According to PBEsol on HSE06 geometries, N-site P (P_{N}) in β-Si3N4 (space group P63/m) (charge -1, spin 1/2, on the N site with 3 Si at a mean 1.74 Å, about C1 symmetry, nucleus: Si with 4 N at 1.72 to 1.80 Å and 1 Si at 2.45 Å, 2.45 Å from the atom with the most spin) (remark: this charge is never the stable one) has a spin-up minus spin-down electron count in the atom's Voronoi cell of 0.168 electrons.
At the r2SCAN with HSE06 band edges level, Al on Te's site in alpha-TeO2 (space group P41212) (remark: a further charge may be stable) shows a highest stable charge q of -1 e and a minimum stable charge state of -3 e.
According to rev-vdW-DF2, OH* + * → H* + O* on Si-terminated Mo3Si(110), with * a surface site (remark: this method missed its lab check) has an intrinsic activation energy of the surface step, from the adsorbed reactant of 1.01 eV.
According to harmonic transition-state theory on optB88-vdW//rev-vdW-DF2, the reaction COH* → OH* + C* on W(110) (remark: the same calculation in rev-vdW-DF2 missed its lab check on barriers) has a decadic logarithm of the forward rate coefficient in s⁻¹ at 200 °C of 5.4, a decadic logarithm of the forward rate coefficient in s⁻¹ at 300 °C of 6.6, a decadic logarithm of the forward rate coefficient in s⁻¹ at 400 °C of 7.5 and a log10 of the reverse rate constant in s⁻¹ at 300 °C, per site at unit coverages of -3.9.
According to LAK on r2SCAN geometries, an O atom (bonded to 3 In and 1 Ga at 2.01 to 2.44 Å) in InGaZnO4 with an amorphous structure (quenched, defect-free, sample ID 5) (remark: such values missed their lab check; a learned potential made the glass) has a ¹⁷O QCC (C_Q) of 1.73 MHz.
According to PBEsol on r2SCAN+rVV10 geometries, a vacuum-separated HfO2 (101) slab containing 8 cation planes and constructed from the non-centrosymmetric orthorhombic structure (space group Pca2_1) (ε_biaxial = -1.5%, bare slab, polar axis ∥ [001], +/− faces defined by as-cut P) (remark: not checked against measurements) has an energy of the equally strained parent crystal relative to the unstrained bulk monoclinic (P21/c) phase of 79.7 meV per cation.
According to r2SCAN, interstitial Ru in amorphous W2C (geometry-optimized from the largest cavities, site average) (remark: not checked against measurements; a learned potential made the glass; the glass settled further at some sites) has an incorporation energy with respect to bulk Ru of 0.56 eV.
At the r2SCAN molecular dynamics level, a recoiling O atom in Si2N2O (sinoite structure, axes c < b < a, bonded to 2 Si, 200-atom cell at 0 K, kicked about 3° off [0-10], 100° from pointing at a bonded neighbour) shows a maximum PKA displacement at a recoil energy of 11.9 eV of 2.28 Å, a maximum PKA displacement at a recoil energy of 13.1 eV of 3.69 Å and a maximum PKA displacement at a recoil energy of 14.3 eV of 4.36 Å.
At the scalar-relativistic LDA level, a single gas-phase pair of neutral Mn and Sr atoms (lowest potential curve found, separated-atom asymptote set to zero) (remark: not checked against measurements) shows an interatomic potential at 1.2 Å of 41.70 eV, an interatomic potential at 1.3 Å of 25.76 eV, an interatomic potential at 1.4 Å of 15.74 eV, an interatomic potential at 1.5 Å of 9.547 eV, an interatomic potential at 1.6 Å of 5.787 eV and an interatomic potential at 1.8 Å of 1.789 eV.
At the RPBE//rev-vdW-DF2 level, the reaction Ta(HN(CH3)2)(N(CH3)2)N* → Ta(N(CH3)2)N* + HN(CH3)2* on N-terminated ε-TaN(10-11) (remark: this method puts whole depositions too far uphill) shows an energy of reaction with all species adsorbed separately of -0.51 eV.
According to HSE06 on r2SCAN geometries, an O atom (neighbours Zn at 1.90 Å (which has 4 O), Zn at 1.92 Å (4 O), Zn at 1.95 Å (3 O), Zn at 2.07 Å (4 O); 3.65 Å from the defect) at an O vacancy holding one H (charge 0; as H on metal; the missing O was bonded to 1 Ga and 3 Zn; nearest metals Ga at 1.8 Å, Zn at 2.1 Å, Zn at 2.2 Å, Zn at 3.0 Å and Ga at 3.3 Å) in amorphous Ga-Zn oxide (Ga:Zn = 1:2) (remark: a learned potential made the glass; this form is never the stable one in HSE06) has a local s spin magnetization inside the PAW sphere of 0.005 electrons and a l = 1 projected spin population in the atom's PAW augmentation sphere of 0.039 electrons.
At the ωB97M-V//ωB97X-D3(BJ) level, gaseous BCpCl2 (name: dichloro(cyclopentadienyl)borane) shows a C 2p contribution to the orbital from which the electron is removed in vertical ionisation of 96 % and a √⟨r²⟩ of the orbital emptied upon vertical ionization of 1.7 Å.
At the B2GP-PLYP-D3(BJ)//ωB97X-D3(BJ) level, the gas-phase dissociative ionization e⁻ + Rh(CO)(PMe3) → Rh(PMe3) + CO⁺ + 2 e⁻ (remark: not checked against measurements) shows a thermochemical onset at 0 K of 15.93 eV.
At the r2SCAN+rVV10//rev-vdW-DF2 level, breakdown of MoO(C2H5)Cl3 already adsorbed on molybdenum (110) into MoOCl3* and C2H5* (remark: the same calculation in rev-vdW-DF2 missed its lab check; only an estimate, as no saddle converged) shows an intrinsic activation energy of the surface step, from the adsorbed reactant of 0.26 eV.
At the rev-vdW-DF2//r2SCAN+rVV10 level, TiCl4 adsorbed on a full inhibitor layer of acetic acid (bound by AcOH → C2H3O2* + ½ H2; 5.6 per nm²) on pristine TiN(100) (1.78 nm² periodic slab model) (remark: not checked against measurements; the adsorbed precursor is ionized, so this holds only at about one per cell) shows an adsorption energy for molecular (undissociated) adsorption, negative if favourable of -0.58 eV.
At the ωB97M-V//ωB97X-D3(BJ) level, the gas-phase dissociation B2(OH)4⁺ → HOB(OH)B(O)OH⁺ (rearranged) + H (parent molecule: tetrahydroxydiboron) (remark: not checked against measurements; the ion is at best metastable) shows a dissociation energy at 0 K of -0.14 eV.
At the rev-vdW-DF2//r2SCAN+rVV10 level, the reaction O-Zr(NMe2)3* + H2O → O-Zr(NMe2)2(OH)* + HNMe2 (co-reactant's ligand exchange; following O-H* + Zr(NMe2)4 → O-Zr(NMe2)3* + HNMe2; the grafted Zr is bonded to two O of the surface) on monoclinic ZrO2(-111) ALD starting surface with 4.5 bridging hydroxyls (OH) per nm² (1.33 nm² simulation cell) (remark: r2SCAN+rVV10 missed its lab check on barriers; a higher saddle may lie on the way; the barrier may be largely the molecule's release from another site) shows a transition-state energy relative to the adsorbed state of 1.16 eV, a TS energy vs. separated reactants of 0.06 eV and a reverse reaction barrier relative to the adsorbed product state of 0.87 eV.
According to r2SCAN+rVV10, Mg-Ti co-doped wurtzite AlN with 8.33% Mg and 8.33% Ti on the cation sites ((0001) film, in-plane biaxial strain -3%, a single quasi-random Al40Mg4Ti4N48 configuration) (remark: this method missed its lab check) has an ordinary component of the high-frequency dielectric tensor, E ⊥ c of 4.53 and a high-frequency relative permittivity ε∞ along c of 4.89.
According to transition-state theory on rev-vdW-DF2//r2SCAN+rVV10, Hf(NO3)4 adsorbed on a full inhibitor layer of aniline (bound by aniline → C6H6N* + ½ H2; 5.4 per nm²) on bare Cu(111) (1.48 nm² cell, gas at 10 Pa) (remark: not checked against measurements; with estimated vibrations) has a log10(equilibrium coverage) of the molecularly adsorbed species at 250 °C, as a fraction of sites and with reactions neglected of -10.2.
According to ωB97M-V//ωB97X-D3(BJ), gaseous IrCp(CNMe) (name: (cyclopentadienyl)(methyl isocyanide)iridium) (remark: a ground state's spin is unsure) has an Eel(S = 0) − Eel(S = 1) of 0.09 eV.
At the r2SCAN+rVV10 level, Ni(PF3)4 adsorbed on α-cristobalite SiO2(101) with 4.9 single silanols per nm² (coverage 0.61 per nm², intact) shows a net charge of the adsorbed species by Bader partitioning of -0.03 e and a ΔE_vac on adsorption of 0.01 eV.
According to optB86b-vdW, a 5-layer stack of BN in Ab Ca Bc Cb Bc stacking (anion positions in capital letters, lowest atomic plane first) (remark: not checked against measurements) has a VB edge position relative to E_vac on the upper side of -6.004 eV and a conduction band minimum relative to the top vacuum level of -1.832 eV.
According to r2SCAN, an interstitial F atom (F_{i}) in wurtzite GaN (space group P63mc) (in the lowest-lying minimum on its diffusion path) (remark: a rival form or path lies close; not checked against measurements) has a lowest principal value of the defect elastic dipole, q = -1, Fermi energy at the valence-band maximum (expansion positive) of 9.1 eV, an elastic dipole P_mid (intermediate eigenvalue, positive for outward expansion of the crystal), charge -1, EF = VBM of 9.1 eV and a P1 in the -1 charge state for EF = Ev (elastic dipole principal values ordered P1 ≥ P2 ≥ P3, positive for dilatation of the crystal) of 12.3 eV.
According to transition-state theory on rev-vdW-DF2//r2SCAN+rVV10 (no better than guessing on published processes), the initial uptake of tricarbonyl(2,3-dimethylbutadiene)ruthenium after the inhibitor trimethoxy(propyl)silane (100 Pa; a full layer wherever it stays) on clean Ru(0001) vs. SiOCH modelled as methylated a-SiO2 with 2.8 Si-CH3/nm² and 1.4 OH/nm² (precursor pressure at the surface 10 Pa) (remark: this method missed its lab check on sticking probabilities; first steps on ideal surfaces, not a film's selectivity; one patch of a glass that a learned potential made; the slab may have a lower form; this approach missed its lab check on selectivity; uptake on Ru(0001) may be too high; uptake on SiOCH may be too low) has a log10 of the ratio of the uptake rate on Ru(0001) to that on SiOCH at 150 °C of -6.3.